Compound  Space group  System  Functional  Remark  Theoretical band gap [eV]
PbTiO3  No. 160  on the lattice of BaTiO3  GW (G0W0@PBE)  doubtful: the step to a band edge, which was taken from another method's bands, may not hold here  3.9